{"compound": "cubic gallium monophosphide", "space_group": "F-43m", "system": "phosphorus recoil atom, PKA bonded to 4 Ga, 144-atom supercell, 0 K, recoil along [0.75 0.4 1], 54° from the direction to a bonded neighbor, impact parameter 1.3 Å relative to the P atom 3.6 Å ahead", "method": "r2SCAN molecular dynamics", "remark": "not checked against measurements", "stored energy of the relaxed damage for a recoil energy of 14.3 eV [eV]": 3.68, "stored energy of the relaxed damage for a recoil energy of 18.8 eV [eV]": 7.13, "stored energy of the relaxed damage for a recoil energy of 20.6 eV [eV]": 7.70}
{"compound": "hexagonal carborundum", "space_group": "P63mc", "system": "carbon recoil atom, 4H stacking, struck atom on one of the non-equivalent sites with 4 Si first neighbours, 0 K cell of 192 atoms, knock-on direction [-1 0.52 0.48 0.73], tilted 45° from the vector to a bonded neighbour, Si atom 4.3 Å ahead along the recoil line and 0.9 Å off it, individual trajectory with 27.1 eV initial kinetic energy", "method": "DFT (r2SCAN)", "remark": "not checked against measurements; run without spin, though a magnetic state lies lower", "stored defect energy after relaxation [eV]": 11.72}